Calculated properties

With CCSD(T)//ωB97X-D3(BJ), we obtain for the gas-phase dissociative ionization e⁻ + InMe(PH3) → InMe⁺ + PH3 + 2 e⁻ (remark: not checked against measurements) a 0 K thermochemical threshold energy of 7.55 eV.
With RPBE//rev-vdW-DF2, we obtain for Ru(acac)(CO) adsorbed on Al-terminated RuAl(100) (acac: acetylacetonate) (remark: the same calculation in rev-vdW-DF2 missed its lab check) an E_f (vs. Ru(s), CH4(g), H2O(g), H2(g)) of 6.62 eV.
Calculations on an O atom (bonded to 1 In, 2 Ga and 1 Zn; 2.95 Å from the defect) at an O vacancy holding two H (charge +2; as one H on metal and a hydroxyl; the missing O was bonded to 2 In and 1 Ga; nearest metals Ga at 1.9 Å, In at 2.1 Å, In at 2.2 Å, Ga at 3.2 Å and Ga at 3.2 Å) in a-InGaZnO (In:Ga:Zn = 1:3:2) with LAK on r2SCAN geometries (remark: such values missed their lab check; a learned potential made the glass) yield a ¹⁷O quadrupole coupling constant (C_Q) of -1.42 MHz.
Calculations on the gas-phase dissociative electron attachment e⁻ + ZnCl(hfac) → ZnCl + hfac⁻ (hfac: hexafluoroacetylacetonato) with ωB97M-V//ωB97X-D3(BJ) (remark: not checked against measurements) yield a 0 K thermochemical threshold energy of 0.24 eV.
With ωB97X-D3(BJ), we obtain for gaseous W(CO)5(PH3)⁺ (doublet, cation of: pentacarbonyl(phosphine)tungsten) a highest Hirshfeld spin population on one carbonyl ligand of 0.11 and a Hirshfeld spin population of the coordinated phosphine of 0.05.
With rev-vdW-DF2, we obtain for CHCN adsorbed on the NiSi (010) facet terminated by nickel and silicon (b axis shortest, c axis longest) a smallest bond length between C of the adsorbate and Si of the surface of 1.92 angstrom, a smallest bond length between C of the adsorbate and Ni of the surface of 2.16 angstrom, a smallest bond length between N of the adsorbate and Si of the surface of 1.79 angstrom, a d_C–H of the adsorbed species of 1.09 angstrom, a carbon–carbon bond length in the adsorbate of 1.35 angstrom and a d_C–N of the adsorbed species of 1.20 angstrom.
With r2SCAN+rVV10//rev-vdW-DF2, we obtain for the reaction Mo((CH3)3CN)2(N(CH3)2)2* + H* → Mo((CH3)3CN)2(N(CH3)2)* + HN(CH3)2* on Si-terminated tetragonal MoSi2(112) (remark: the same calculation in rev-vdW-DF2 missed its lab check; the barrier may be far too high, as the path may not begin at the reactant's lowest pose) an E_a relative to separately adsorbed reactants of 1.73 eV.
Calculations on dissociative electron capture by ReS to give Re + S⁻ in the gas phase with r2SCAN-D4//ωB97X-D3(BJ) (remark: not checked against measurements; a ground state's spin is unsure) yield a 0 K thermochemical threshold energy of 2.40 eV.
With r2SCAN meta-GGA, we obtain for C at the fcc Cu Σ7(111) twist grain boundary (one solute atom per 1.16 nm²) (remark: not checked against measurements) an energy change on moving the solute from an interstitial site in bulk Cu to its most stable site on either fracture surface of -0.32 eV.
Calculations on a surface Ti atom (bonded to 8 Si, and to O of the adsorbate; level with the adsorbate-free surface's top heavy atom; one of 2 alike) beside intact adsorbed EtCOOH on bare C54-TiSi2(001) (coverage 0.64 per nm²) with r2SCAN on r2SCAN+rVV10 geometries (remark: the thin slab distorts; the surface is metastable, as it has a lower form; a bond of the surface opens) yield a Ti Bader charge (ground state) of 1.28 e and an atoms-in-molecules (AIM) charge on Ti with the core vacancy present and its charge counted of 0.89 e.
With ωB97M-V//ωB97X-D3(BJ), we obtain for the gas-phase reaction Ru(C2H5)Cp(CO)2 + Si(OH)(NH2)3 → Ru(OSi(NH2)3)(C2H5)(CO)2 + CpH (second reactant: a molecular model of a silanol on nitride; surface modeled: silicon nitride) (remark: another of the model's groups binds in the highest saddle, which may lie too low) an Eckart tunneling coefficient of the highest-lying transition state at 100 °C of 1, an Eckart tunneling coefficient of the highest-lying transition state at 200 °C of 1, an Eckart tunneling coefficient of the highest-lying transition state at 300 °C of 1 and an Eckart tunneling coefficient of the highest-lying transition state at 400 °C of 1.
Calculations on Mo on Si's site in Mo5Si3 (I4/mcm) (the 4a Si site) with r2SCAN + dilute-defect thermodynamics (remark: not checked against measurements) yield an effective energy of formation of the defect at low temperature, stoichiometric crystal of 2.16 eV.